Crystal, Symmetry, experiment, Method, Remark, Formation energy [eV/atom]
Ag8In2Ga, C2/m, -, PBEsol, -, -0.05
Zn3RhLa3Ge2, "P-62m, no. 189", -, PET-MAD-S 1.6 (machine-learned potential), -, -0.75
Sc3AsS, "P21/m, no. 11", -, r²SCAN+rVV10, doubtful: it includes the strain energy of another functional's geometry, -1.52
AuNi2MgN, "P4/mmm, no. 123", -, r²SCAN+rVV10, -, -0.26
PtRu6Nb5, "Immm, no. 71", -, PBEsol, -, -0.25
InRh5Sc4, "P4/mmm, no. 123", -, HSE06, doubtful: it includes the strain energy of another functional's geometry, -1.17
Ru5GeSi4, "P4/mmm, no. 123", -, r2SCAN, -, -0.56
InTiHfN, "P-3m1, no. 164", -, BEEF-vdW, doubtful: it includes the strain energy of another functional's geometry, -0.97
Au2SeCl2, "P-1, no. 2", -, HSE06, doubtful: it includes the strain energy of another functional's geometry, -0.21
Fe5Si3, "Cmmm, no. 65", Fe5Si3 (P63/mcm): formation enthalpy = -244.8 kJ/mol, LDA, -, -0.58
In2Ag2Se3S, "Pc, no. 7", -, MS1, doubtful: it includes the strain energy of another functional's geometry, -0.40
Ga6ScY5La3, "F222, no. 22", -, PET-MAD-S 1.6 (machine-learned potential), -, -0.51